{"compound": "W-Ni-Zn compound WNi12Zn3", "space_group": "P4/mmm, No. 123", "system": "Co(Ni) defect (site 4 of 5), 4.17% Co substitution", "method": "GGA-PBEsol", "average DOS within approximately ±0.4 eV of the Fermi level [states/eV per atom]": 1.010, "spin polarization P close to the Fermi level [%]": -28.82, "net spin magnetic moment per cell [μB]": 5.772, "largest local spin magnetic moment μ_spin [μB]": 0.424}
{"compound": "ZrAlMoN3 (zirconium aluminum molybdenum nitride)", "space_group": "I4mm, No. 107", "system": "S(N) defect (next to 4 Al, 1 Mo and 1 Zr), 16.7% S substitution", "method": "LAK", "average DOS within approximately ±0.4 eV of the Fermi level [states/eV per atom]": 0.326}
{"compound": "La-Y-Ni-Zn compound LaY2Ni4Zn2", "space_group": "C2/m, No. 12", "system": "Sc(Y) defect, 1 in every 8 substituted", "method": "r2SCAN+SOC", "average DOS within approximately ±0.4 eV of the Fermi level [states/eV per atom]": 0.658}
{"compound": "Mg-Zr-Pt compound MgZr2Pt2", "space_group": "P4/mbm, No. 127", "method": "r²SCAN", "average DOS within approximately ±0.4 eV of the Fermi level [states/eV per atom]": 0.615}